[HSE06 hybrid DFT] O vacancy decorated with 2 H atoms in the interfacial region of Al2O3 on cation-terminated In0.5Ga0.5As(001), In0.5Ga0.5As side, 0.1 Å from interface 1, i.e. the upper (001) face of In0.5Ga0.5As with cation termination meeting Al2O3 (remark: one site in one model): net spin moment, q = 0 = 0.00 μB